Simulation summary

[r2SCAN+rVV10] Si(100)-2×1 saturated with one NH₂ and one H per dimer (NH₂ groups aligned on one side of the row), gain peak (mostly the bend of NH bonded to Mo and Si) in the infrared difference spectrum (after less before, reacting groups only, field normal to the surface, 20 cm-1 line width) of the step N-H* + MoO2Cl2 → N-MoO2Cl* + HCl, 1.2 nm² surface cell (remark: not checked against measurements; this method's intensities are noisy on Si and Ge, and weak ones by twofold or more; the product may have lower forms): IR intensity gain per cell, expressed as a single line of equal peak height = 23 km/mol
[r2SCAN+rVV10] amorphous SiO₂ surface with 4.1 OH groups per nm², gain peak (mostly the O-H stretch of weakly hydrogen-bonded OH bonded to Si; the higher in wavenumber of 2 such) in the infrared difference spectrum (after less before, reacting groups only, field normal to the surface, 20 cm-1 line width) of the step O-H* + HfCl4 → O-HfCl3* + HCl, 1.5 nm² surface cell (remark: not checked against measurements; one small patch, and a learned potential made the glass; the product may have lower forms): IR intensity gain per cell, expressed as a single line of equal peak height = 110 km/mol